Computed values

r2SCAN-D4//ωB97X-D3(BJ) predicts that the gas-phase dissociative ionization e⁻ + SeCl(OiPr) → Se(OiPr)⁺ + Cl + 2 e⁻ (remark: not checked against measurements) has a thermochemical threshold energy at 0 K of 10.94 eV. CCSD(T)//ωB97X-D3(BJ) gives the CF2CBr + F⁻ channel of DEA to gaseous C2F3Br (parent molecule: bromotrifluoroethylene) (remark: not checked against measurements) a thermochemical threshold energy at 0 K of 1.63 eV. B2GP-PLYP-D3(BJ)//ωB97X-D3(BJ) gives the gas-phase ion-pair formation e⁻ + GeF4(OMe2) → GeF4⁻ + Me2O⁺ + e⁻ (remark: not checked against measurements) a thermochemical threshold energy at 0 K of 8.91 eV. PBE0-D3(BJ)//ωB97X-D3(BJ) gives the polar dissociation of an isolated C2H3Cl molecule to CHCl⁺ and CH2⁻ by electron impact (parent molecule: chloroethylene) (remark: not checked against measurements) a thermochemical threshold energy at 0 K of 15.53 eV. PBE0-D3(BJ)//ωB97X-D3(BJ) predicts that the reaction Ge(O)H(g) + e⁻ → GeH⁺(g) + O(g) + 2e⁻ (remark: not checked against measurements) has a thermochemical threshold energy at 0 K of 12.31 eV. ωB97M-V//ωB97X-D3(BJ) gives the gas-phase dissociative ionization e⁻ + Ti(MeCp)Cl3 → TiCl3⁺ + MeCp + 2 e⁻ (remark: not checked against measurements) a thermochemical threshold energy at 0 K of 12.16 eV. B2GP-PLYP-D3(BJ)//ωB97X-D3(BJ) predicts that the gas-phase dissociative ionization e⁻ + Si(NMe2)3(OEt) → Si(NMe2)2(OEt) + NMe2⁺ + 2 e⁻ (remark: not checked against measurements; a ground state's spin is unsure; the ion is taken intact, though it has a lower isomer) has a thermochemical threshold energy at 0 K of 13.08 eV. B2GP-PLYP-D3(BJ)//ωB97X-D3(BJ) predicts that the gas-phase dissociative ionization e⁻ + Ti(OiPr)2 → Ti(OiPr) + OiPr⁺ (rearranged) + 2 e⁻ (remark: not checked against measurements; a ground state's spin is unsure) has a thermochemical threshold energy at 0 K of 10.81 eV. PBE0-D3(BJ)//ωB97X-D3(BJ) predicts that ion-pair production in the gas phase (e + BH2(PH3) → PH3⁺ + BH2⁻ + e) (remark: not checked against measurements; a ground state's spin is unsure) has a thermochemical threshold energy at 0 K of 11.03 eV. PBE0-D3(BJ)//ωB97X-D3(BJ) predicts that the O⁻ + RhF⁺ ion-pair channel of gas-phase RhOF under electron impact (remark: not checked against measurements) has a thermochemical threshold energy at 0 K of 11.81 eV. r2SCAN-D4//ωB97X-D3(BJ) gives the gas-phase dissociative electron attachment e⁻ + InMeF(dmp) → InF(dmp)⁻ + CH3 (dmp: 3-dimethylaminopropyl) (remark: not checked against measurements) a thermochemical threshold energy at 0 K of 1.09 eV. PBE0-D3(BJ)//ωB97X-D3(BJ) gives the gas-phase dissociative ionization e⁻ + MeNH2 → CH2NH2⁺ + H + 2 e⁻ (parent molecule: methylamine) a thermochemical threshold energy at 0 K of 10.14 eV. B2GP-PLYP-D3(BJ)//ωB97X-D3(BJ) gives the gas-phase electron-impact dissociative ionization SiFClBr + e⁻ → Br⁺ + SiFCl + 2e⁻ (remark: not checked against measurements) a thermochemical threshold energy at 0 K of 13.74 eV. r2SCAN-D4//ωB97X-D3(BJ) gives the gas-phase DEA pathway of GeH(NH2)3 with GeH(NH2)2⁻ as the ionic fragment and NH2 as the neutral fragment (remark: not checked against measurements) a thermochemical threshold energy at 0 K of 2.13 eV. PBE0-D3(BJ)//ωB97X-D3(BJ) gives the gas-phase dissociative ionization e⁻ + HfBr4 → HfBr3 + Br⁺ + 2 e⁻ (remark: not checked against measurements) a thermochemical threshold energy at 0 K of 16.26 eV. ωB97M-V//ωB97X-D3(BJ) predicts that the gas-phase dissociative ionization e⁻ + PH2Me → PHMe⁺ + H + 2 e⁻ (remark: not checked against measurements) has a thermochemical threshold energy at 0 K of 11.99 eV. B2GP-PLYP-D3(BJ)//ωB97X-D3(BJ) gives dissociative attachment of an electron to an isolated Al(OH) molecule yielding OH⁻ and atomic Al (remark: not checked against measurements) a thermochemical threshold energy at 0 K of 3.84 eV. r2SCAN-D4//ωB97X-D3(BJ) gives the gas-phase dissociative ionization e⁻ + AlH3(NMe3) → AlH3 + NMe3⁺ + 2 e⁻ (remark: not checked against measurements) a thermochemical threshold energy at 0 K of 8.86 eV. CCSD(T)//ωB97X-D3(BJ) gives the H⁻ + GaF2⁺ ion-pair channel of gas-phase GaHF2 under electron impact (remark: not checked against measurements) a thermochemical threshold energy at 0 K of 11.97 eV. PBE0-D3(BJ)//ωB97X-D3(BJ) gives the gas-phase ion-pair formation e⁻ + CuCl(py) → Cu(py)⁺ + Cl⁻ + e⁻ (py: pyridine) (remark: not checked against measurements) a thermochemical threshold energy at 0 K of 6.91 eV. ωB97M-V//ωB97X-D3(BJ) gives the gas-phase DEA pathway of AsH(SiH3) with AsH⁻ as the ionic fragment and SiH3 as the neutral fragment (remark: not checked against measurements) a thermochemical threshold energy at 0 K of 1.57 eV. B2GP-PLYP-D3(BJ)//ωB97X-D3(BJ) gives the gas-phase reaction e + Ni(CO) → Ni⁺ + CO + 2e (remark: not checked against measurements) a thermochemical threshold energy at 0 K of 10.46 eV. CCSD(T)//ωB97X-D3(BJ) gives the gas-phase dissociative electron attachment e⁻ + AlH2Br → AlH2 + Br⁻ (remark: not checked against measurements) a thermochemical threshold energy at 0 K of 1.16 eV. PBE0-D3(BJ)//ωB97X-D3(BJ) predicts that the gas-phase dissociative electron attachment e⁻ + ZnEtF → ZnF⁻ + C2H5 (remark: not checked against measurements) has a thermochemical threshold energy at 0 K of 1.00 eV.